DFT results

[r2SCAN+rVV10] (2,4-dimethylpentadienyl)(ethylcyclopentadienyl)ruthenium adsorbed on bare α-MoO3(010), coverage 0.77 per nm², intact (remark: electrons probably enter the slab's conduction band, so it's sensitive to the cell and method): E_def,surf = 1.05 eV, adsorbate contribution to the deformation energy = 1.16 eV, interaction term of the adsorption energy, with adsorbate and surface in their deformed geometries = -3.32 eV, nonlocal dispersion component of E_ads = -0.74 eV
[r2SCAN+rVV10//rev-vdW-DF2] reaction MoH2Cp2* + O* → MoH2(Cp)* + cyclo[CH(O)CHCHCHCH]* on Mo(110) precovered with 6.8 O per nm², 1.75 nm² cell (remark: the same calculation in rev-vdW-DF2 missed its lab check on clean surfaces' barriers; the saddle has no imaginary mode on a rigid slab; the barrier may be too low, as DFT didn't follow the whole path; DFT didn't follow the whole path): energy barrier measured from the isolated adsorbed reactants = 1.40 eV
[r2SCAN] H interstitial in amorphous In-Ga-Zn-O (In:Ga:Zn = 5:1:6), mean over O sites bonded to 1 In + 2 Zn (remark: a learned potential made the glass; not checked against measurements): energy relative to the mean O site, charge state +1 = -0.30 eV
[r2SCAN ΔSCF on r2SCAN+rVV10 geometries] hydroxylated monoclinic HfO2(-111) surface (2.3 terminal OH/nm², 2.3 bridging OH/nm²), C atom (in C8H21HfN2O; bonded to 3 H and C; one of 4 alike) of the adsorbed product of the step O-Hf(NEt2)3* + H2O → O-Hf(NEt2)2(OH)* + HNEt2 (earlier: Hf(NEt2)4 binds at O-H and loses NEt2 as HNEt2), coverage 0.76 per nm² (remark: its lab check passed, but had no case like this; the product may have lower forms): C 1s binding energy (referenced to the vacuum level of the adsorbate-free surface, calibrated to one measured line) = 289.69 eV
[r2SCAN ΔSCF on r2SCAN+rVV10 geometries] bare GaAs(110), C atom (bonded to 3 H and C) of intact adsorbed EtSH, coverage 0.74 per nm² (remark: its lab check passed, but had no case like this): C 1s binding energy (referenced to the vacuum level of the adsorbate-free surface, calibrated to one measured line) = 290.36 eV
[rev-vdW-DF2] the reaction CH3C(O)CHC(CH2)O* + O* → CH2C(O)CHC(CH2)O* + OH* on Ru(0001) (remark: this method missed its lab check; the barrier may be too low, as DFT didn't follow the whole path): energy barrier measured from the isolated adsorbed reactants = 1.19 eV
[PBEsol on rescaled r2SCAN geometries] MoP in P-6m2, free-standing 1.11 nm thick (0001) film, 7 atomic layers, both faces Mo-terminated, with 5.5 H atoms/nm² adsorbed in an ordered layer on the top face, 300 K, current along [1-100] (remark: not checked against measurements): G_ball/W (ΔEF = -0.2 eV) = 10.0 G₀/nm, G_ball/W (ΔEF = -0.1 eV) = 10.3 G₀/nm, G_ball/W (ΔEF = +0.1 eV) = 9.21 G₀/nm, G_ball/W (ΔEF = +0.2 eV) = 8.39 G₀/nm
[r2SCAN with spin–orbit coupling] Pt5TlP in P4/mmm, r2SCAN structure: mean Fermi velocity vF = 6.07 ×10⁵ m/s